DFT results

## La7YCo3 in P3, neutral Y-on-La antisite (site 3 of 3), 33-atom cell, from the pure elements
hybrid DFT (HSE06) results
remark: doubtful: it includes the strain energy of another functional's geometry
defect formation energy: -0.08 eV

## YSc$_2$RhAl$_3$Si$_2$ in Amm2, neutral vacant rhodium site, 36 atoms per supercell, pure elements as reference
PET-OMAD-S (machine-learned potential) results
defect formation energy: 3.21 eV

## PtAu8Ag6 in R-3, neutral Ag-on-Au antisite (next to 6 Ag and 7 Au), 30-atom cell, from the pure elements
hybrid DFT (HSE06) results
remark: doubtful: it includes the strain energy of another functional's geometry
defect formation energy: 0.03 eV

## Zr$_6$RuSn$_2$ in P$\bar{6}$2m, neutral hydrogen in an interstitial position, 27 atoms per supercell, pure elements as reference
DFT-PBEsol results
defect formation energy: -0.82 eV

## AcZnPO in R$\bar{3}$m, neutral oxygen interstitial, 32 atoms per supercell, pure elements as reference
DFT (LDA) results
remark: doubtful: it includes the strain energy of another functional's geometry
defect formation energy: -2.84 eV

## ordered GaP$_{0.25}$As$_{0.375}$Sb$_{0.375}$ in Pm, neutral arsenic on the gallium site (site 6 of 8), 32 atoms per supercell, pure elements as reference
DFT (r2SCAN) results
defect formation energy: 2.06 eV

## γ-brass Cu$_9$Al$_4$, neutral vacant copper site (site 4 of 6), 52-atom supercell, Al-rich conditions
DFT (r2SCAN) results
remark: doubtful
defect formation energy: 0.53 eV

## Sr$_6$IrRh in Amm2, neutral vacant strontium site (site 2 of 4), 24 atoms per supercell, pure elements as reference
OFR2 results
remark: doubtful: it includes the strain energy of another functional's geometry
defect formation energy: 2.07 eV

## V$_3$Rh$_5$ in Amm2, neutral vacant rhodium site (site 2 of 3), 32-atom supercell, Rh-rich conditions
r2SCAN+D3(BJ)-ATM results
remark: doubtful: the cells may be in different spin or electronic states, so their differences needn't come from the stated change
defect formation energy: 2.26 eV

## IrPd$_2$Te$_6$ in P$\bar{3}$1m, neutral vacant tellurium site, 27 atoms per supercell, pure elements as reference
BEEF-vdW results
remark: doubtful: it includes the strain energy of another functional's geometry
defect formation energy: 1.49 eV

## Rb$_2$AuCl in R$\bar{3}$m, neutral lithium in an interstitial position, 28 atoms per supercell, pure elements as reference
DFT-PBEsol results
remark: doubtful
defect formation energy: 0.03 eV

## Ti$_5$Ru$_8$Al$_3$ in P2/m, neutral ruthenium on the aluminum site (site 1 of 2), 32 atoms per supercell, pure elements as reference
PET-OMat-S (machine-learned potential) results
defect formation energy: 2.46 eV

## Sc$_2$SbTe in R$\bar{3}$m, neutral vacant antimony site, 28 atoms per supercell, pure elements as reference
hybrid DFT (HSE06) results
remark: doubtful: it includes the strain energy of another functional's geometry
defect formation energy: 3.71 eV

## ordered Ga$_{0.75}$Al$_{0.25}$P$_{0.375}$As$_{0.625}$ in Pm, neutral vacant arsenic site (site 2 of 5), 32 atoms per supercell, pure elements as reference
r2SCAN+D3(BJ) results
defect formation energy: 4.07 eV

## ordered Mg$_{0.5}$Zn$_{0.5}$TiPd$_2$ in R$\bar{3}$m, neutral vacant magnesium site, 32 atoms per supercell, pure elements as reference
DFT (LDA) results
remark: doubtful: it includes the strain energy of another functional's geometry
defect formation energy: 2.76 eV

## RuSbP in Pmn2$_1$, neutral vacant antimony site, 24 atoms per supercell, pure elements as reference
hybrid DFT (HSE06) results
remark: doubtful: it includes the strain energy of another functional's geometry
defect formation energy: 2.65 eV

## ScMnAl in Imma, neutral scandium on the manganese site, 36 atoms per supercell, pure elements as reference
hybrid DFT (HSE06) results
remark: doubtful: it includes the strain energy of another functional's geometry
defect formation energy: -16.28 eV

## CaRu$_6$P$_4$ in P$\bar{6}$m2, neutral nitrogen in an interstitial position, 33 atoms per supercell, pure elements as reference
DFT (r2SCAN) results
defect formation energy: 1.78 eV

## Gd2Si2O7 in C2/m, neutral O vacancy (site 1 of 3), 33-atom cell, from the pure elements
DFT-PBEsol results
defect formation energy: 5.79 eV

## LaIrRhSnP in P4/nmm, neutral Sn-on-Rh antisite, 30-atom cell, from the pure elements
DFT (r2SCAN) results
defect formation energy: 2.92 eV

## ordered In$_{0.125}$Ga$_{0.75}$Al$_{0.125}$N in F$\bar{4}$3m, neutral vacant gallium site, 32 atoms per supercell, pure elements as reference
hybrid DFT (HSE06) results
remark: doubtful: it includes the strain energy of another functional's geometry
defect formation energy: 7.88 eV

## Hf2Se3 in R-3, neutral Hf vacancy (site 1 of 3), 30-atom cell, Se-rich
r2SCAN-L results
remark: doubtful: it includes the strain energy of another functional's geometry
defect formation energy: -3.32 eV

## Ba$_2$MnS$_3$ in Pnma, neutral hydrogen in an interstitial position, 48 atoms per supercell, pure elements as reference
r2SCAN+rVV10 results
remark: not the ground state; doubtful: it includes the strain energy of another functional's geometry
defect formation energy: 1.66 eV

## Ti10Ge3Si3 in Amm2, neutral Si vacancy (site 2 of 2), 32-atom cell, from the pure elements
hybrid DFT (HSE06) results
remark: doubtful: it includes the strain energy of another functional's geometry
defect formation energy: 4.51 eV

## TaNbO$_5$ in Pm, neutral vacant oxygen site (next to 2 Nb), 28 atoms per supercell, pure elements as reference
SevenNet-l3i5 (machine-learned potential) results
defect formation energy: 4.18 eV

## Mg3TaIr4 in P4/mmm, neutral Mg-on-Ta antisite, 32-atom cell, from the pure elements
DFT (LDA) results
remark: doubtful: it includes the strain energy of another functional's geometry
defect formation energy: 2.01 eV

## Hf$_8$C$_4$N$_3$ in C2/m, neutral vacant hafnium site (next to 2 C and 3 N), 30 atoms per supercell, pure elements as reference
hybrid DFT (HSE06) results
remark: doubtful: it includes the strain energy of another functional's geometry
defect formation energy: 4.62 eV

## Mg3La3AuIn2 in P31m, neutral La vacancy, 27-atom cell, from the pure elements
AM05 results
remark: doubtful: it includes the strain energy of another functional's geometry
defect formation energy: 3.23 eV

## NaCu2H2Se2O10 in C2/m, neutral H vacancy, 34-atom cell, from the pure elements
DFT-PBEsol results
defect formation energy: 2.49 eV

## Hf$_6$CuZn$_5$ in C2/m, neutral vacant hafnium site (next to 1 Cu and 7 Zn), 24 atoms per supercell, pure elements as reference
hybrid DFT (HSE06) results
remark: doubtful: it includes the strain energy of another functional's geometry
defect formation energy: 1.73 eV

## GaAl$_5$P$_3$As$_3$ in Pmm2, neutral vacant aluminum site (site 1 of 5), 24 atoms per supercell, pure elements as reference
DFT-PBEsol results
defect formation energy: 3.91 eV

## Sc$_3$ZnGa$_2$ in P4/mmm, neutral vacant gallium site, 24 atoms per supercell, pure elements as reference
rVV10 results
remark: doubtful: it includes the strain energy of another functional's geometry
defect formation energy: 1.55 eV